Computed values

| compound | symmetry | case | method | remark | result |
|---|---|---|---|---|---|
| zinc-blende GaP | F-43m | Ru on Ga's site | DD-RSH-CAM | less sure for a partly filled d or f shell | (+/0) CTL above the VBM 0.79 eV; (+/0) CTL below the CBM 1.52 eV; (0/-) CTL above the VBM 1.45 eV; (0/-) CTL below the CBM 0.86 eV |
| Si | - | Au–Te defect pair (Au_{Si}–Te_{Si}), net spin 1 μB at charge 0 and 0 μB at charge -1 | HISS | this method missed its lab check | (0/-) CTL above the VBM 1.12 eV; (0/-) CTL below the CBM 0.30 eV |
| O interstitial in amorphous Ga-Zn-O (Ga:Zn = 1:5) | - | at a site where it rests at charge 0 as a peroxide ion, with O bonded to Ga at 1.93 Å, Zn at 2.03 Å, Zn at 2.18 Å, and O bonded to Zn at 2.07 Å, Ga at 2.25 Å | r²SCAN | a learned potential made the glass; not checked against measurements, and a related check on crystals missed; one site in one model | (0/2-) CTL above the VBM 0.27 eV |
| zinc-blende AlAs | F-43m | H on As's site | HSE06 | a charge may not be stable | (0/-) CTL above the VBM 1.70 eV; (0/-) CTL below the CBM 0.39 eV; (-/2-) CTL above the VBM 1.87 eV; (-/2-) CTL below the CBM 0.22 eV |
| 2H-MoSe2 | - | B replacing Mo | G0W0@r2SCAN + r2SCAN+rVV10 relaxation energies | a lower state may be missing; not converged with the cell's size; not checked against measurements | (0/-) CTL above the VBM 0.58 eV |
| B-Ta2O5 | - | As replacing Ta | G0W0@r2SCAN + r2SCAN relaxation energies | the host's gap is unsure; the carriers probably lie mostly on the host's atoms; not converged with the cell's size; not checked against measurements | (0/2-) CTL above the VBM 3.11 eV |
| AlIn3As4 | No. 215 | Mo replacing Al, an ordered alloy | DD-RSH-CAM | spin-orbit coupling matters here, and is left out; less sure for a partly filled d or f shell | (+/0) CTL above the VBM 0.96 eV; (+/0) CTL below the CBM 0.19 eV |
| Bi adsorbed on free-standing single-layer 2H-MoTe2 | - | - | r2SCAN+rVV10 + spin-orbit coupling | such values missed their lab check | (0/-) CTL above the VBM 1.31 eV; (0/-) CTL below the CBM -0.27 eV; absolute (0/-1) transition level (vacuum level = 0) -3.64 eV |
| zinc blende BP | - | Mo replacing B | r2SCAN with HSE06 band edges | less sure for a partly filled d or f shell | (+/0) CTL above the VBM 0.84 eV; (+/0) CTL below the CBM 1.12 eV; (0/-) CTL above the VBM 1.45 eV; (0/-) CTL below the CBM 0.52 eV |
| baddeleyite (ZrO2) | - | C–N defect pair (C_{O}–N_{O}), in its lowest form at each charge | DD-r2SCAN | not checked against measurements | (3+/2+) CTL above the VBM 3.29 eV; pressure coefficient of ε(+3/+2) − E_V -9 meV/GPa; shift per unit pressure of the (+3/+2) trap depth measured from the conduction band edge, E_C − E_T 11 meV/GPa |
| free-standing 2H-WS2 monolayer with Cu at the W site | - | - | dielectric-dependent range-separated hybrid r2SCAN | such values missed their lab check | (+/0) CTL above the VBM 0.68 eV; (+/0) CTL below the CBM 2.25 eV; absolute (+1/0) transition level (vacuum level = 0) -5.76 eV; (0/-) CTL above the VBM 1.65 eV; (0/-) CTL below the CBM 1.28 eV; absolute (0/-1) transition level (vacuum level = 0) -4.78 eV |
| InGaZnO4 | P2/m | F on O's site next to Li on Zn's site, with its cations ordered, in its lowest form at each charge | HSE06 | not checked against measurements | (2+/+) CTL above the VBM 0.10 eV; pressure coefficient of ε(+2/+1) − E_V -29 meV/GPa; shift per unit pressure of the (+2/+1) trap depth measured from the conduction band edge, E_C − E_T 52 meV/GPa |
| beta-Si3N4 | - | Bi replacing Si, net spin 1 μB at charge 0 and 0 μB at charge -1, in a metastable form at charge 0 | r²SCAN | it has rearranged away from the named sites; one charge is never the lowest (negative U); this method missed its lab check | (0/-) CTL above the VBM 1.18 eV; (0/-) CTL below the CBM 3.81 eV |
| substitutional Sn on the Se site in freestanding InSe monolayer | - | - | r2SCAN+rVV10 | such values missed their lab check | (0/-) CTL above the VBM 1.71 eV; (0/-) CTL below the CBM 0.36 eV; absolute (0/-1) transition level (vacuum level = 0) -4.56 eV; (-/2-) CTL above the VBM 2.21 eV; (-/2-) CTL below the CBM -0.14 eV; absolute (-1/-2) transition level (vacuum level = 0) -4.06 eV |
| HfZrO4 | Cmmm | Sb on Zr's site | r2SCAN with HSE06 band edges | the host's gap may be too narrow; this method missed its lab check | (+/-) CTL above the VBM 3.42 eV; (+/-) CTL below the CBM 1.88 eV |
| interstitial Si inside the layer in free-standing monolayer MoSi2N4 | - | - | HSE06 | the same atoms are lower as another defect; such values missed their lab check | (+/0) CTL above the VBM 0.59 eV; (+/0) CTL below the CBM 1.70 eV; absolute (+1/0) transition level (vacuum level = 0) -5.21 eV; (0/-) CTL above the VBM 2.44 eV; (0/-) CTL below the CBM -0.15 eV; absolute (0/-1) transition level (vacuum level = 0) -3.36 eV |
| Cu adatom on freestanding monolayer 1T-PtSe2 | - | - | r2SCAN+rVV10 | such values missed their lab check | (+/0) CTL above the VBM 0.74 eV; (+/0) CTL below the CBM 0.83 eV; absolute (+1/0) transition level (vacuum level = 0) -5.21 eV; (0/-) CTL above the VBM 1.35 eV; (0/-) CTL below the CBM 0.23 eV; absolute (0/-1) transition level (vacuum level = 0) -4.60 eV |
| ZnO | - | Pd replacing Zn, net spin 2 μB at charge +2 and 3 μB at charge +1 | r²SCAN | one charge would lose its carrier to a band; this method missed its lab check | (2+/+) CTL above the VBM -0.52 eV; (2+/+) CTL below the CBM 1.78 eV |
| β-SiC | - | Si antisite on the C site, in its lowest form at each charge | DD-r2SCAN | not checked against measurements | (+/0) CTL above the VBM 0.49 eV; pressure coefficient of ε(+1/0) − E_V 6 meV/GPa; shift per unit pressure of the (+1/0) trap depth measured from the conduction band edge, E_C − E_T -8 meV/GPa |
| single Cu impurity atom in glassy SiOₓ with x = 1.5 | - | mean over cells' lowest sites | r²SCAN | not checked against measurements; the glass is a bond-switching model | (+/0) CTL above the VBM 1.61 eV; (0/-) CTL above the VBM 2.07 eV |
| zinc blende GeSi | - | Be replacing Ge | HSE06 | may be too deep | (-/2-) CTL above the VBM 0.41 eV; (-/2-) CTL below the CBM 0.68 eV |
| a vacancy of O in free-standing monolayer BiOCl | - | - | HSE06 | such values missed their lab check | (2+/0) CTL above the VBM 2.46 eV; (2+/0) CTL below the CBM 1.31 eV; absolute (+2/0) transition level (vacuum level = 0) -5.72 eV; (0/2-) CTL above the VBM 3.55 eV; (0/2-) CTL below the CBM 0.22 eV; absolute (0/-2) transition level (vacuum level = 0) -4.63 eV |
| alpha-Al2O3 | - | Os replacing Al, net spin 1 μB at charge 0 and 0 μB at charge -1 | DD-r2SCAN | - | (0/-) CTL above the VBM 6.01 eV; (0/-) CTL below the CBM 4.14 eV |
| Al7ScN8 | No. 8 | Ni replacing Al, an ordered alloy, on the 2a site with 4 N neighbours at a mean 1.91 Å | HSE06 | less sure for a partly filled d or f shell; a charge may not be stable; the carriers may be the host's own; the host's gap may be too narrow; this method missed its lab check | (3+/+) CTL above the VBM 0.15 eV; (3+/+) CTL below the CBM 5.23 eV |
| unsupported puckered SnS monolayer with two adjacent S atoms removed from the same plane | - | - | rev-vdW-DF2 | one charge is never the lowest in HSE06 (negative U); an unsure charge correction; such values missed their lab check | (2+/+) CTL above the VBM 0.44 eV; (2+/+) CTL below the CBM 1.07 eV; absolute (+2/+1) transition level (vacuum level = 0) -4.35 eV |
| tetragonal MgF2 | - | B replacing Mg | r2SCAN with HSE06 band edges | the host's gap may be too narrow; this method missed its lab check | (+/0) CTL above the VBM 7.29 eV; (+/0) CTL below the CBM 2.18 eV; (0/-) CTL above the VBM 8.19 eV; (0/-) CTL below the CBM 1.28 eV |
| substitutional Se on the S site in freestanding GaS monolayer | - | - | r2SCAN+rVV10 | such values missed their lab check | (0/2-) CTL above the VBM 3.56 eV; (0/2-) CTL below the CBM -0.76 eV; absolute (0/-2) transition level (vacuum level = 0) -2.93 eV |
| c-BAs | - | Zr replacing B | DD-RSH-CAM | less sure for a partly filled d or f shell; this method missed its lab check | (+/0) CTL above the VBM 1.26 eV; (+/0) CTL below the CBM 0.53 eV |
| monoclinic HfO2 | - | Ru replacing Hf | r2SCAN with HSE06 band edges | less sure for a partly filled d or f shell; the host's gap may be too narrow | (2+/+) CTL above the VBM 0.70 eV; (2+/+) CTL below the CBM 4.98 eV; (+/0) CTL above the VBM 2.00 eV; (+/0) CTL below the CBM 3.69 eV; (0/-) CTL above the VBM 2.81 eV; (0/-) CTL below the CBM 2.88 eV |
| cubic diamond (C) | - | substitutional Li, in its lowest form at each charge | HSE06 | the spin is unsure | (+/0) CTL above the VBM 0.96 eV; pressure coefficient of ε(+1/0) − E_V 1 meV/GPa; shift per unit pressure of the (+1/0) trap depth measured from the conduction band edge, E_C − E_T 4 meV/GPa |
| h-BN | No. 194 | Co at an interstitial site | G0W0@r2SCAN + r2SCAN+rVV10 relaxation energies | a lower state may be missing; less sure for a partly filled d or f shell; the host's gap may be too narrow; not converged with the cell's size; not checked against measurements | (0/-) CTL above the VBM 4.85 eV |
| an extra Cu atom in silicon-rich hydrogenated amorphous silicon nitride (SiN:H) with 13% H | - | mean over cells' lowest sites | PBEsol on r2SCAN geometries | not checked against measurements; the glass is a bond-switching model; the guest binds to a flaw of the glass in some cells | (+/-) CTL above the VBM 1.30 eV |